formula  system  method  remark  d_Ti-O [Å]  smallest bonded Ti–N distance [Å]  maximum Ti–N bond length [Å]  shortest Ti(adsorbate)–O(surface) bond length [Å]  longest Ti–O(surf) bond length [Å]  vertical position with respect to the top non-H surface atom prior to adsorption [Å]
hydroxylated h-La₂O₃(0001) with 10.0 OH nm⁻²  Ti atom (in C4H13N2OTi; bonded to O and 2 N, and to 2 O of the surface) of the adsorbed product of the step O-Ti(NMe2)3* + H2O → O-Ti(NMe2)2(OH)* + HNMe2 (earlier: Ti(NMe2)4 binds at O-H and loses NMe2 as HNMe2), areal coverage of 0.83 per square nanometer  r²SCAN+rVV10  one of several forms of this termination; the surface is metastable, as it has a lower form; the product may have lower forms  1.96  1.97  1.98  1.77  2.11  1.3